HSE gives Ca on Al's site next to Mg on Al's site in wurtzite AlN (space group P63mc) (charge 0, spin 1, about Cs symmetry, nucleus: Ca with 4 N at 2.18 to 2.25 Å, part of the defect, 2.22 Å from the atom with the most spin) (remark: the ground state is unsure; the isotropic part lacks core polarization) a Ca-43 hyperfine principal value with the smallest modulus of -16.1 MHz, a middle principal ⁴³Ca hyperfine interaction constant by absolute value of -22.5 MHz and a Ca-43 hyperfine principal value with the largest modulus of -29.8 MHz.
HSE gives the (Ca_Al + F_O) complex in α-aluminium oxide (charge -1, spin 1/2, about C1 symmetry, nucleus: Ca with 5 O at 2.08 to 2.36 Å and 1 F at 2.09 Å, part of the defect, 3.23 Å from the atom with the most spin) (remark: this charge is never the stable one; the isotropic part lacks core polarization) a Ca-43 hyperfine principal value with the smallest modulus of -41.6 MHz, a middle principal ⁴³Ca hyperfine interaction constant by absolute value of -42.3 MHz and a Ca-43 hyperfine principal value with the largest modulus of -53.3 MHz.